## SrMgPd4Sb2 (R-3m, no. 166)
r²SCAN results
lightness in the CIE L*a*b* color space: 79
color coordinate a*: -7
yellowness (b*): 17
chroma in the CIE L*a*b* colour space: 19